Simulation summary

* SrSnSe2 in Imma: DFT-PBE hole effective mass mh* harmonically averaged over directions 0.061 m_e, ΔE vs. R-3m order -18.61 meV/atom
* HAlO2 in Pa-3, +2.4% uniaxial strain along [001]: DFT-PBEsol hole effective mass mh* harmonically averaged over directions 1.063 m_e, energy relative to the unstrained structure 4.555 meV/atom, uniaxial normal stress (compression negative) 8.840 GPa
* ordered In0.25Ga0.75Se in P3m1: PBE+D3(BJ) hole effective mass mh* harmonically averaged over directions 0.171 m_e
* Li2HgSiTe4 in I-42m: DFT-r2SCAN (remark: doubtful) hole effective mass mh* harmonically averaged over directions 1.014 m_e
* LAO in P3m1: rSCAN hole effective mass mh* harmonically averaged over directions 1.171 m_e
* SnZrSi2O8 in I-4m2: DFT-PBEsol hole effective mass mh* harmonically averaged over directions 2.263 m_e, isotropic shear modulus μ (Hill approximation) 94.94 GPa, VRH Young's modulus 247.4 GPa, c11 379.2 GPa, c12 59.45 GPa
* Sr2H2ClBr in P4mm: rev-vdW-DF2 hole effective mass mh* harmonically averaged over directions 0.839 m_e
* ordered Ba0.5Ca0.5Mg2P2 in P2/m, (100)-plane biaxial strain: +3%: PBE+D3 hole effective mass mh* harmonically averaged over directions 0.320 m_e
* Mg3ZnSi4P8 in P1: DFT-PBEsol hole effective mass mh* harmonically averaged over directions 0.408 m_e
* TiGeO4 in Pnc2, with the lattice vectors of SnGeO4: vdW-DF-cx (remark: doubtful) hole effective mass mh* harmonically averaged over directions 1.938 m_e
* LaSbSc2O6 in R32: DFT-PBEsol hole effective mass mh* harmonically averaged over directions 1.618 m_e
* KBiHf2O6 in Amm2, (100)-plane biaxial strain: -1.5%: DFT-PBEsol hole effective mass mh* harmonically averaged over directions 1.721 m_e, mean biaxial stress (tension positive) -4.668 GPa
* W2MoS3Se3, sheet: DFT-PBE hole effective mass mh* harmonically averaged over directions 0.497 m_e
* TiO2 in P42/mnm, on the lattice of SnO2: DFT-PBE hole effective mass mh* harmonically averaged over directions 2.833 m_e, isotropic shear modulus μ (Hill approximation) 65.70 GPa, VRH Young's modulus 152.2 GPa, c11 116.6 GPa, c12 9.44 GPa [measured: unstrained TiO2 (anatase, I41/amd): hole mass 0.8 m_e (298 K); unstrained TiO2 (phase not stated): Young's modulus 290 GPa (ceramic); unstrained TiO2 (rutile, P42/mnm): shear modulus 108.1 GPa]
* lead diselenite in P21/c, -1.5% [010] uniaxial strain, lateral dimensions fixed: DFT-PBEsol hole effective mass mh* harmonically averaged over directions 1.443 m_e, energy relative to the unstrained structure 1.148 meV/atom, uniaxial normal stress (compression negative) -1.232 GPa
* ScInO3 in R3c, pressure: 12 GPa: DFT-PBEsol hole effective mass mh* harmonically averaged over directions 1.873 m_e
* Mg2CdO3 in Immm, +1.5% biaxial strain in the (001) plane: DFT-PBEsol hole effective mass mh* harmonically averaged over directions 1.162 m_e, energy relative to the unstrained structure 4.194 meV/atom, mean biaxial stress (tension positive) 4.339 GPa
* K2CaH2Br2 in P4/mmm: PBE+D3(BJ) (remark: doubtful) hole effective mass mh* harmonically averaged over directions 2.224 m_e
* LiNbO3-type zinc metagermanate, (10-10)-plane biaxial strain: -2%: DFT (LDA) hole effective mass mh* harmonically averaged over directions 2.683 m_e, energy relative to the unstrained structure 9.357 meV/atom, mean biaxial stress (tension positive) -8.263 GPa
* MgLaLuO4 in I4mm, pressure: 6 GPa: DFT-PBEsol (remark: doubtful) hole effective mass mh* harmonically averaged over directions 2.354 m_e
* ordered MoS1.5Se0.5 in P3m1: DFT-PBEsol hole effective mass mh* harmonically averaged over directions 0.784 m_e
* ordered W0.5Mo0.5O3 in Pm, (001)-plane biaxial strain: +1.5%: rVV10 (remark: doubtful) hole effective mass mh* harmonically averaged over directions 1.841 m_e
* Al2MoO6 in P-31m: vdW-DF-C09 hole effective mass mh* harmonically averaged over directions 0.752 m_e
* ordered In0.5Al0.5As in F-43m, with the lattice vectors of InAlP2: DFT-PBEsol hole effective mass mh* harmonically averaged over directions 0.196 m_e
* zirconium dioxide in Pbcn, sheared by +6.75% between the [100] and [001] axes: DFT-PBEsol hole effective mass mh* harmonically averaged over directions 2.916 m_e, energy relative to the unstrained structure 19.62 meV/atom, shear stress 7.314 GPa
* HfSnGeSi3N8 in Pm, at 1.5 GPa: WC (remark: doubtful) hole effective mass mh* harmonically averaged over directions 1.526 m_e
* ordered Sc0.875In0.125N in Cmmm: DFT-r2SCAN hole effective mass mh* harmonically averaged over directions 0.395 m_e
* ordered MnZr0.5Ti0.5O3 in R3, ε_[1-100] = +0.5%, uniaxial: DFT-PBEsol (remark: doubtful) hole effective mass mh* harmonically averaged over directions 3.614 m_e
* CaCdZn6S8 in P-42m: DFT-r2SCAN hole effective mass mh* harmonically averaged over directions 0.561 m_e
* titanium orthosilicate in Cmmm, (001)-plane biaxial strain: +0.5%: DFT (LDA) hole effective mass mh* harmonically averaged over directions 1.738 m_e, energy relative to the unstrained structure 0.677 meV/atom, mean biaxial stress (tension positive) 2.397 GPa
* PbMgSSe in P63mc: rev-vdW-DF2 hole effective mass mh* harmonically averaged over directions 0.702 m_e
* cubic cesium antimonide, ε_[110] = -2%, uniaxial: DFT-r2SCAN (remark: doubtful) hole effective mass mh* harmonically averaged over directions 0.749 m_e